Simulation summary

We ran AM05 on intermetallic MgCd₃Zr₄Zn₄ (I4mm, no. 107) and found that its DOS within ~0.4 eV of E_F is 0.549 states/eV per atom. We ran DFT (PBEsol) on FeCuN (P4/nmm) (at 12 GPa) (remark: without LO-TO splitting) and found that its top zone-centre optical mode is 483 cm-1. We ran DFT (PBEsol) on Hg₃MgS₃Se (R3m, no. 160) (remark: doubtful) and found that its c-axis lattice thermal conductivity at room temperature is 0.514 W/m-K. When the niobium molybdenum arsenide NbMoAs₂ (P3m1, no. 156) is calculated with HSE12s, the calculated band gap is 0.0 eV. We ran DFT (PBEsol) on NbAu2 (P6/mmm) (at 12 GPa) and found that its DOS within ~0.2 eV of E_F is 0.295 states/eV per atom and its average Fermi velocity is 6.626 10⁵ m/s. We ran EV93 on the rubidium gold chloride Rb₂AuCl (Fm3̄m, no. 225) and found that its relative permittivity ε_r (electronic contribution, averaged over directions) is 3.189, its isotropically averaged refractive index n(λ → ∞) is 1.786 and its refractive index difference n_e − n_o is 0.000. We ran SevenNet-l3i5 (machine-learned potential) on the palladium nickel germanide PdNiGe (P4/nmm, no. 129) and found that its E_f is -0.5 eV per atom. We ran DFT (PBEsol) on intermetallic SrCa₃Mg₆Ga₂ (R3m, no. 160) and found that its isotropic aggregate V_P is 4.848 km s⁻¹, its transverse sound velocity v_t of the polycrystalline aggregate is 2.836 km s⁻¹ and its Debye temperature (elastic) is 316.7 K. When the hafnium titanium nitride HfTi₂N₂ (Immm, no. 71) is calculated with vdW-DF3-opt2, the volume is 12 Å^3/atom. When the gold antimonide AuSb (Fm3̄m, no. 225) is calculated with HSE06 hybrid DFT, the calculated band gap is 0.0 eV. When intermetallic ScPtNiGa (P6̄m2, no. 187) is calculated with r2SCAN meta-GGA, the intrinsic resistivity at 300 K is 29 μΩ cm. When the indium gallium aluminum antimonide InGa₂Al₃Sb₆ (P3m1, no. 156) (P = 2 GPa) is calculated with r2SCAN meta-GGA (remark: without LO-TO splitting), the top zone-centre optical mode is 341 cm-1. When Al2SeS (R3m) is calculated with r2SCAN+rVV10 (remark: doubtful: it includes the strain energy of another functional's geometry), the E_f is -0.6 eV per atom. When Ta5Co (C2/m) is calculated with r2SCAN meta-GGA (remark: without LO-TO splitting), the top zone-centre optical mode is 197 cm-1. We ran r2SCAN meta-GGA on intermetallic VNi (P2₁/m, no. 11) and found that its E_f is -0.2 eV per atom. When PtSrTeO₆ (P312, no. 149) (ε_biax = -3% in the (0001) plane) is calculated with r2SCAN meta-GGA, the minimum optical phonon frequency ω_min at the Γ point (imaginary modes negative) is 125.0 cm-1, the relative permittivity ε_r (electronic contribution, averaged over directions) is 3.930, the isotropically averaged refractive index n(λ → ∞) is 1.982 and the refractive index difference n_e − n_o is -0.331. We ran PET-OMAD-S (machine-learned potential) on La2BiAs (R-3m) and found that its E_f is -1.1 eV per atom. When Au5Sn (R32) is calculated with DFT (PBEsol), the calculated band gap is 0.0 eV. Measurements on it find a band gap of 0 eV (a metal, no gap). We ran vdW-DF-C09 on PtPdGeSi (Pmn21) and found that its DOS within ~0.2 eV of E_F is 0.264 states/eV per atom. When Zr₂HfGeC₄ (P3m1, no. 156) is calculated with PET-OMAD-S (machine-learned potential) (remark: without LO-TO splitting), the top zone-centre optical mode is 664 cm-1. We ran DFT (PBEsol) on intermetallic HfZrMoCu (F4̄3m, no. 216) and found that its E_f is -0.1 eV per atom. We ran DFT (PBEsol) on Ag4TeS7 (P1) and found that its minimum optical phonon frequency ω_min at the Γ point (imaginary modes negative) is 33.02 cm-1. When the copper tungsten sulfide CuWS₄ (P2/c, no. 13) is calculated with DFT (PBEsol), the DOS within ~0.4 eV of E_F is 0.521 states/eV per atom. We ran r2SCAN meta-GGA on the strontium titanium nitride SrTiN₂ (P4/nmm, no. 129) (remark: without LO-TO splitting) and found that its top zone-centre optical mode is 827 cm-1.